* amorphous form of InGaZnO$_{4}$, O atom (bonded to 1 In, 2 Ga and 1 Zn; 3.08 Å from the defect) at an O vacancy holding one H (charge +1; as H on metal; the missing O was bonded to 2 Ga and 1 Zn; nearest metals Ga at 1.8 Å, Zn at 1.8 Å, Ga at 2.9 Å, Zn at 3.8 Å and Ga at 3.9 Å): LAK on r²SCAN geometries (remark: such values missed their lab check; a learned potential made the glass) ¹⁷O NMR quadrupolar coupling parameter C_Q 3.32 MHz